Computed values

DD-PBE0 on HSE06 geometries predicts that a N<sub>O</sub>-Cu<sub>i</sub> pair in low quartz (silicon dioxide) (charge -1, spin 1/2, about C1 symmetry, nucleus: Si with 4 O at 1.65 to 1.74 Å and 1 Cu at 2.31 Å, 2.31 Å from the atom with the most spin) (remark: this charge is never the stable one; the isotropic part lacks core polarization) has an isotropic ²⁹Si hyperfine coupling a of -422 MHz and an axial ²⁹Si hyperfine coupling b (A∥ = a + 2b) of -27.8 MHz.
DFT-HSE06 predicts that the Ni<sub>Si</sub> defect in 4H-silicon carbide (4H polytype, charge -2, spin 1, on the hexagonal site of Si, about C3v symmetry, nucleus: Si with 4 C at 1.83 to 1.91 Å, 3.06 Å from the atom with the most spin, mean of 6 alike) (remark: the isotropic part lacks core polarization) has an isotropic ²⁹Si hyperfine coupling a of -0.47 MHz and an axial ²⁹Si hyperfine coupling b (A∥ = a + 2b) of 0.30 MHz.
DD-PBE0 on HSE06 geometries gives the Au<sub>Si</sub> defect in beta-silicon nitride [P6<sub>3</sub>/m] (charge +1, spin 1, about C1 symmetry, nucleus: Si with 4 N at 1.69 to 1.77 Å, 3.3 Å from the atom with the most spin) (remark: the isotropic part lacks core polarization) an isotropic ²⁹Si hyperfine coupling a of 11.3 MHz and an axial ²⁹Si hyperfine coupling b (A∥ = a + 2b) of -0.82 MHz.
r2SCAN on HSE06 geometries gives the Zr<sub>i</sub> defect in silicon (charge +1, spin 3/2, about Td symmetry, nucleus: Si with 4 Si at 2.35 to 2.36 Å, 6.1 Å from the atom with the most spin, mean of 24 alike) (remark: the isotropic part lacks core polarization) an isotropic ²⁹Si hyperfine coupling a of -2.74 MHz and an axial ²⁹Si hyperfine coupling b (A∥ = a + 2b) of -0.33 MHz.
DD-PBE0 on HSE06 geometries predicts that a F<sub>O</sub>-V<sub>N</sub> pair in orthorhombic disilicon dinitride oxide [Cmc2<sub>1</sub>] (charge +1, spin 1/2, about C1 symmetry, nucleus: Si with 2 N at 1.72 to 1.73 Å, 2.65 Å from the atom with the most spin) (remark: this charge is never the stable one; the isotropic part lacks core polarization) has an isotropic ²⁹Si hyperfine coupling a of 118 MHz and an axial ²⁹Si hyperfine coupling b (A∥ = a + 2b) of -21.5 MHz.
PBEsol on HSE06 geometries predicts that a vacancy of Ge next to a vacancy of Si in zinc-blende SiGe [F-43m] (an ordered alloy, charge -2, spin 1, about Cs symmetry, nucleus: Si with 4 Ge at 2.40 to 2.42 Å, 2.42 Å from the atom with the most spin, mean of 2 alike) (remark: not a gapped ground state in this method; the isotropic part lacks core polarization) has an isotropic ²⁹Si hyperfine coupling a of -7.85 MHz and an axial ²⁹Si hyperfine coupling b (A∥ = a + 2b) of -1.98 MHz.